Calculated properties

- cubic S1 Te3 Zn4 in P-43m, neutral V_Zn center, 32 atoms per supercell, pure elements as reference: PBEsol formation energy 2.21 eV